1. MnAu4Cd3 (space group I4/mmm): MACE-MPA-0 (machine-learned potential) formation energy per atom -0.14 eV/atom
2. In2AsPS6 (space group No. 47): PET-OMAD-S (machine-learned potential) formation energy per atom -0.14 eV/atom
3. TiTaCr4 (space group No. 216): DFT-r2SCAN formation energy per atom 0.05 eV/atom
4. Cu2HgSiSSe3 (space group No. 8): DFT-HSE06 formation energy per atom -0.44 eV/atom
5. RuNiAu5Al (space group No. 25): DFT-r2SCAN formation energy per atom 0.08 eV/atom
6. In2Ga2PSb3 (space group No. 166): SevenNet-0 (machine-learned potential) formation energy per atom -0.01 eV/atom
7. IrCo4 (space group I4/m): DFT-PBEsol formation energy per atom 0.04 eV/atom
8. Ir4CuNi3 (space group Fmm2): PET-OMat-S (machine-learned potential) formation energy per atom 0.04 eV/atom
9. Hg2SnGeP4 (space group I-4): DFT-PBEsol formation energy per atom 0.01 eV/atom
10. ordered CdSe0.75Te0.25 (space group No. 123): MACE-MPA-0 (machine-learned potential) (remark: doubtful: it includes the strain energy of another functional's geometry) formation energy per atom -0.42 eV/atom
11. Mn2CrTe6 (space group No. 12): SevenNet-l3i5 (machine-learned potential) (remark: doubtful: it includes the strain energy of another functional's geometry) formation energy per atom -0.20 eV/atom
12. Mg4ZrNbFe2Rh8 (space group I4/mmm): DFT-PBEsol formation energy per atom -0.46 eV/atom
13. Mn3Co13 (space group No. 35): MACE-MPA-0 (machine-learned potential) formation energy per atom 0.03 eV/atom
14. TbRu2CP (space group No. 63): SevenNet-0 (machine-learned potential) formation energy per atom -0.72 eV/atom
15. LuNbCo4 (space group No. 216): WC (remark: doubtful: it includes the strain energy of another functional's geometry) formation energy per atom -0.20 eV/atom
16. InSiGe2C3N (space group No. 6): PET-MAD-S 1.6+D3(BJ) (machine-learned potential) formation energy per atom 0.11 eV/atom
17. NbMoAuAl5 (space group No. 25): PET-OMAD-S (machine-learned potential) formation energy per atom -0.36 eV/atom
18. K4Zn4As2BiSb (space group No. 107): DFT (LDA) (remark: doubtful: it includes the strain energy of another functional's geometry) formation energy per atom -0.37 eV/atom
19. Pd5CdSb (space group No. 123): revTPSS (remark: doubtful: it includes the strain energy of another functional's geometry) formation energy per atom -0.36 eV/atom
20. Ta4MoSi3C8 (space group No. 156): PET-OMat-S (machine-learned potential) formation energy per atom 0.11 eV/atom
21. LiAgF2 (space group No. 51): SevenNet-0 (machine-learned potential) (remark: doubtful: it relaxed to a cell whose proportions differ from the given one's by over 8%) formation energy per atom -1.76 eV/atom
22. Zn2Al3GaTe8 (space group No. 5): DFT-PBEsol formation energy per atom -0.39 eV/atom
23. CdHfF6 (space group P3): BEEF-vdW (remark: doubtful: it includes the strain energy of another functional's geometry) formation energy per atom -3.25 eV/atom
24. CuPtNi2Al2 (space group No. 38): DFT-HSE06 formation energy per atom -0.55 eV/atom
25. SrPdCuGe2 (space group No. 119): DFT-PBEsol formation energy per atom -0.56 eV/atom
26. CrCoFe6 (space group No. 139): DFT-r2SCAN (remark: doubtful) formation energy per atom 0.01 eV/atom
27. LiZnFeO3 (space group No. 5): DFT-PBEsol (remark: doubtful: it relaxed to a cell whose proportions differ from the given one's by over 8%) formation energy per atom -1.51 eV/atom
28. Pd9CoSn2 (space group P4/mmm): DFT-r2SCAN formation energy per atom -0.30 eV/atom
29. Rh6PdCu (space group No. 5): DFT-HSE06 (remark: doubtful: it includes the strain energy of another functional's geometry) formation energy per atom 0.06 eV/atom
30. Hg2Pb3SSe4 (space group R3m): DFT-HSE06 formation energy per atom -0.34 eV/atom
31. UIrSn2 (space group No. 71): DFT-r2SCAN formation energy per atom -0.41 eV/atom
32. Mg2Al2Te5 (space group No. 164): r2SCAN+D3(BJ) formation energy per atom -0.73 eV/atom